Simulation summary

At the r2SCAN+U level, CuMgV2O7 (space group Cc) (temperature: 300) (remark: without scattering by spins) shows a lattice thermal conductivity in its best direction at 300 K by the Boltzmann equation in r2SCAN+U of 2.01 W/(m K), a mean lattice thermal conductivity with one isotope of each element at 300 K by the Boltzmann equation in r2SCAN+U of 1.58 W/(m K), a lattice thermal conductivity along a at 300 K by the Boltzmann equation in r2SCAN+U of 1.21 W/(m K), a lattice thermal conductivity along b at 300 K by the Boltzmann equation in r2SCAN+U of 1.61 W/(m K) and a lattice thermal conductivity along c at 300 K by the Boltzmann equation in r2SCAN+U of 2.01 W/(m K).
At the r2SCAN+U level, NiAsO$_3$ (space group #162) (temperature: 300) (remark: without scattering by spins) shows a lattice thermal conductivity in its best direction at 300 K by the Boltzmann equation in r2SCAN+U of 21.23 W/(m K), a mean lattice thermal conductivity with one isotope of each element at 300 K by the Boltzmann equation in r2SCAN+U of 19.23 W/(m K), a lattice thermal conductivity along a at 300 K by the Boltzmann equation in r2SCAN+U of 21.23 W/(m K), a lattice thermal conductivity along b at 300 K by the Boltzmann equation in r2SCAN+U of 21.23 W/(m K) and a lattice thermal conductivity along c at 300 K by the Boltzmann equation in r2SCAN+U of 14.72 W/(m K).
According to r2SCAN+U, Na$_2$Ni$_3$O$_5$ (space group #2) (temperature: 300) (remark: without scattering by spins) has a lattice thermal conductivity in its best direction at 300 K by the Boltzmann equation in r2SCAN+U of 10.64 W/(m K), a mean lattice thermal conductivity with one isotope of each element at 300 K by the Boltzmann equation in r2SCAN+U of 7.78 W/(m K), a lattice thermal conductivity along a at 300 K by the Boltzmann equation in r2SCAN+U of 7.09 W/(m K), a lattice thermal conductivity along b at 300 K by the Boltzmann equation in r2SCAN+U of 10.64 W/(m K) and a lattice thermal conductivity along c at 300 K by the Boltzmann equation in r2SCAN+U of 7.10 W/(m K).
At the r2SCAN+U level, PdV$_2$O$_6$ (space group #2) (temperature: 300) shows a lattice thermal conductivity in its best direction at 300 K by the Boltzmann equation in r2SCAN+U of 10.62 W/(m K), a mean lattice thermal conductivity with one isotope of each element at 300 K by the Boltzmann equation in r2SCAN+U of 8.03 W/(m K), a share of the heat-carrying phonons' scattering that is by four-phonon collisions at 300 K by the Boltzmann equation in r2SCAN+U of 8.2 %, a free path beyond which half of the heat is carried at 300 K by the Boltzmann equation in r2SCAN+U of 12.0 nm, a lattice thermal conductivity along a at 300 K by the Boltzmann equation in r2SCAN+U of 8.97 W/(m K) and a lattice thermal conductivity along b at 300 K by the Boltzmann equation in r2SCAN+U of 9.77 W/(m K).